Calculated properties

* baddeleyite-type HfO₂, vacancy-carbon pair (VO–CO), charge -1, spin 1/2, on the O site with 4 Hf at a mean 2.20 Å and the O site with 3 Hf at a mean 2.08 Å, about C1 symmetry, nucleus: Hf with 5 O at 2.06 to 2.30 Å and 1 C at 2.09 Å, 3.43 Å from the atom with the most spin: HSE integrated spin magnetization in the atom's Voronoi volume 0.150 electrons, s-orbital spin population in the atom's PAW sphere 0.001 electrons, spin-up minus spin-down p occupation in the atom's PAW sphere 0.003 electrons, integrated d spin density inside the atomic PAW sphere 0.071 electrons
* Si-I, gold interstitial defect (Auᵢ), charge 0, spin 1/2, about Td symmetry, nucleus: Si with 4 Si at 2.35 to 2.44 Å and 1 Au at 2.77 Å, 2.77 Å from the atom with the most spin, mean of 6 alike: DD-PBE0 on HSE06 geometries (remark: this charge is never the stable one; probably depends on the cell's size) integrated spin magnetization in the atom's Voronoi volume 0.013 electrons
* 4H-SiC, vacant carbon site (VC), 4H polytype, charge -1, spin 1/2, on the quasi-cubic site of C, about Cs symmetry, nucleus: Si with 4 C at 1.88 to 1.90 Å, 3.11 Å from the atom with the most spin, mean of 2 alike: HSE integrated spin magnetization in the atom's Voronoi volume 0.018 electrons, s-orbital spin population in the atom's PAW sphere 0.003 electrons, spin-up minus spin-down p occupation in the atom's PAW sphere 0.006 electrons, integrated d spin density inside the atomic PAW sphere 0.003 electrons
* α-quartz SiO₂, nitrogen-carbon pair (NO–CO), charge 0, spin 1/2, about C1 symmetry, nucleus: Si with 3 O at 1.62 to 1.64 Å and 1 C at 1.87 Å, 1.87 Å from the atom with the most spin: r2SCAN on HSE06 geometries integrated spin magnetization in the atom's Voronoi volume 0.020 electrons
* beta-Si₃N₄, oxygen-magnesium pair (ON–MgSi), charge 0, spin 1/2, on the N site with 3 Si at a mean 1.74 Å, about C1 symmetry, nucleus: Si with 4 N at 1.72 to 1.74 Å, 1.74 Å from the atom with the most spin, the lower in isotropic coupling's size of 2 such: DD-PBE0 on HSE06 geometries integrated spin magnetization in the atom's Voronoi volume 0.006 electrons
* HfZrO4 in Pc, C on O's site next to interstitial H, polar orthorhombic phase, Hf and Zr in alternate (001) planes, charge 0, spin 1/2, on the O site with 2 Hf and 1 Zr at a mean 2.11 Å, about C1 symmetry, nucleus: Hf with 6 O at 2.05 to 2.23 Å, 1 C at 2.29 Å and 1 H at 2.48 Å, 2.29 Å from the atom with the most spin: DD-PBE0 on HSE06 geometries (remark: this charge is never the stable one) integrated spin magnetization in the atom's Voronoi volume 0.063 electrons